RuAgF7 in P21/c, #14, 99Ru Mössbauer resonance
functional: r²SCAN+rVV10
isomer shift at Ru nuclei with respect to a metallic Ru absorber: 0.06 mm/s
e²qQ for Ru: -0.26 mm/s
principal component of the electric field gradient at the ruthenium site: -3.40 ×10²¹ V/m²
quadrupole asymmetry parameter for ruthenium: 0.20

La5Ru3Zn2 in I213, 99Ru Mössbauer spectrum
functional: r2SCAN
isomer shift at Ru nuclei with respect to a metallic Ru absorber: 0.04 mm/s
e²qQ for Ru: -1.25 mm/s
principal component of the electric field gradient at the ruthenium site: -16.2 ×10²¹ V/m²
quadrupole asymmetry parameter for ruthenium: 0.60

RuO2 in P21/c, #14, 99Ru Mössbauer resonance
functional: r2SCAN
isomer shift at Ru nuclei with respect to a metallic Ru absorber: -0.26 mm/s
e²qQ for Ru: 0.81 mm/s
principal component of the electric field gradient at the ruthenium site: 10.5 ×10²¹ V/m²
quadrupole asymmetry parameter for ruthenium: 0.86

C8H10Cl2O2Ru in P-1, 99Ru Mössbauer spectrum
functional: r²SCAN+rVV10
isomer shift at Ru nuclei with respect to a metallic Ru absorber: -0.67 mm/s
e²qQ for Ru: 0.64 mm/s
principal component of the electric field gradient at the ruthenium site: 8.24 ×10²¹ V/m²
quadrupole asymmetry parameter for ruthenium: 0.56

MgZr3Ru2 in P4/mmm, 99Ru Mössbauer spectrum
functional: r2SCAN
isomer shift at Ru nuclei with respect to a metallic Ru absorber: -0.01 mm/s
e²qQ for Ru: -0.20 mm/s
principal component of the electric field gradient at the ruthenium site: -2.64 ×10²¹ V/m²
quadrupole asymmetry parameter for ruthenium: 0.00

Ga6RuSr in P4/mmm, #123, 99Ru Mössbauer resonance
functional: r2SCAN
isomer shift at Ru nuclei with respect to a metallic Ru absorber: -0.33 mm/s
e²qQ for Ru: 0.09 mm/s
principal component of the electric field gradient at the ruthenium site: 1.14 ×10²¹ V/m²
quadrupole asymmetry parameter for ruthenium: 0.00

Y2Ru2Zn in Immm, 99Ru Mössbauer spectrum
functional: r2SCAN
isomer shift at Ru nuclei with respect to a metallic Ru absorber: 0.13 mm/s
e²qQ for Ru: 0.32 mm/s
principal component of the electric field gradient at the ruthenium site: 4.09 ×10²¹ V/m²
quadrupole asymmetry parameter for ruthenium: 0.76

RuCdAc2O6 in P21/c, #14, 99Ru Mössbauer resonance
functional: r2SCAN
isomer shift at Ru nuclei with respect to a metallic Ru absorber: -0.29 mm/s
e²qQ for Ru: 1.32 mm/s
principal component of the electric field gradient at the ruthenium site: 17.0 ×10²¹ V/m²
quadrupole asymmetry parameter for ruthenium: 0.67

MoCr4Ru in F-43m, 99Ru Mössbauer spectrum
functional: r2SCAN
isomer shift at Ru nuclei with respect to a metallic Ru absorber: -0.04 mm/s
e²qQ for Ru: 0.00 mm/s

Zn11RuLa in C2/m, #12, 99Ru Mössbauer resonance
functional: r2SCAN
isomer shift at Ru nuclei with respect to a metallic Ru absorber: -0.44 mm/s
e²qQ for Ru: 0.16 mm/s
principal component of the electric field gradient at the ruthenium site: 2.12 ×10²¹ V/m²
quadrupole asymmetry parameter for ruthenium: 0.12

RuSc2Ge in P4/mmm, #123, 99Ru Mössbauer resonance
functional: r2SCAN
isomer shift at Ru nuclei with respect to a metallic Ru absorber: -0.13 mm/s
e²qQ for Ru: -0.10 mm/s
principal component of the electric field gradient at the ruthenium site: -1.23 ×10²¹ V/m²
quadrupole asymmetry parameter for ruthenium: 0.00

AlRu2Si in P4/mmm, #123, 99Ru Mössbauer resonance
functional: r2SCAN
isomer shift at Ru nuclei with respect to a metallic Ru absorber: -0.42 mm/s
e²qQ for Ru: -0.16 mm/s
principal component of the electric field gradient at the ruthenium site: -2.10 ×10²¹ V/m²
quadrupole asymmetry parameter for ruthenium: 0.17

InRuCsH6 in P312, #149, 99Ru Mössbauer resonance
functional: r2SCAN
isomer shift at Ru nuclei with respect to a metallic Ru absorber: -0.19 mm/s
e²qQ for Ru: -0.01 mm/s
principal component of the electric field gradient at the ruthenium site: -0.107 ×10²¹ V/m²
quadrupole asymmetry parameter for ruthenium: 0.00

AgRuLa2C in P4/mmm, #123, 99Ru Mössbauer resonance
functional: r2SCAN
isomer shift at Ru nuclei with respect to a metallic Ru absorber: 0.04 mm/s
e²qQ for Ru: -2.27 mm/s
principal component of the electric field gradient at the ruthenium site: -29.3 ×10²¹ V/m²
quadrupole asymmetry parameter for ruthenium: 0.00

RuYSr2O6 in Fm-3m, #225, 99Ru Mössbauer resonance
functional: r2SCAN
isomer shift at Ru nuclei with respect to a metallic Ru absorber: 0.15 mm/s
e²qQ for Ru: -0.01 mm/s
principal component of the electric field gradient at the ruthenium site: -0.179 ×10²¹ V/m²
quadrupole asymmetry parameter for ruthenium: 0.00

RuMoTi3 in Cmcm, #63, 99Ru Mössbauer resonance
functional: r2SCAN
isomer shift at Ru nuclei with respect to a metallic Ru absorber: 0.11 mm/s
e²qQ for Ru: 0.09 mm/s
principal component of the electric field gradient at the ruthenium site: 1.16 ×10²¹ V/m²
quadrupole asymmetry parameter for ruthenium: 0.37